Calculations on Rh₂Zr₃Cd (No. 69) (fixed Rh₂CdIn₃ cell) with TPSS yield a D(E) averaged from about 0.2 eV below to about 0.2 eV above E_F of 0.894 states/eV per atom.